First-principles data

1. PbSnSSe in Cm, (0 1 0) surface, film thickness 6.3 Å: PBEsol specific surface energy 0.47 J m-2
2. Ga$_3$Al$_3$P$_5$Sb in Cm, neutral phosphorus vacancy (VP) (site 2 of 5), supercell size: 36 atoms: PBEsol mean outward displacement of first-shell atoms from the defect site -0.130 Å, max. displacement of host atoms 0.527 Å
3. SrCu$_2$O$_3$ in Cmmm, oxygen-site nitrogen (NO) (3-fold site), 1 of 18 replaced: HSE12s near-Fermi-level density of states (DOS, window half-width ≈ 0.4 eV) 0.233 states/eV per atom
4. LaIrGe in P63/mmc: HSE06 near-Fermi-level density of states (DOS, window half-width ≈ 0.2 eV) 0.619 states/eV per atom
5. Y2Ti2O5S2 in I4/mmm, (101) surface, 7.4 Å film: r2SCAN+rVV10 ionization energy 5.14 eV
6. HfIrCoIn in F$\bar{4}$3m, (1 1 0) surface, film thickness 9.0 Å: HSE06 (remark: doubtful: it includes the strain energy of another functional's geometry) specific surface energy 1.95 J m-2
7. 9R copper: OFR2 near-Fermi-level density of states (DOS, window half-width ≈ 0.2 eV) 0.310 states/eV per atom, mean carrier speed at the Fermi energy 9.874 10⁵ m/s
8. Zr$_5$Sb$_3$ in P6$_3$/mcm, neutral antimony-on-zirconium antisite defect (SbZr) (5-fold site), 48-atom host supercell, Sb-rich regime: HSE06 (remark: doubtful: it includes the strain energy of another functional's geometry) E$_{form}$ -2.01 eV
9. cubic cesium hexabromohafnate, (1 1 1) surface, film thickness 12.4 Å: HSE12s ionization energy 7.19 eV
10. Ti$_3$Ni in Cmcm, (0 0 1) surface, film thickness 8.2 Å: r2SCAN specific surface energy 2.16 J m-2
11. CaLaNiCu in Amm2, (1 1 0) surface, film thickness 4.3 Å: r2SCAN electron work function 2.60 eV
12. InGaB2As4 in P1: HISS (remark: doubtful) electron band mass 0.22 m₀
13. CdZn$_3$S$_3$Te in Cm, (0 1 0) surface, film thickness 4.0 Å: HSE12s computed lowest direct bandgap 3.785 eV
14. MgNb$_2$Ir$_2$ in P4/mbm, (1 0 0) surface, film thickness 3.8 Å: PBEsol specific surface energy 2.46 J m-2
15. IrCu$_7$ in Fm$\bar{3}$m, neutral iridium vacancy (VIr), 32-atom host supercell, Cu-rich regime: PBEsol E$_{form}$ 1.96 eV
16. MgBeCd$_2$Te$_4$ in Cm, (0 1 0) surface, film thickness 8.8 Å: HSE06 computed lowest direct bandgap 2.706 eV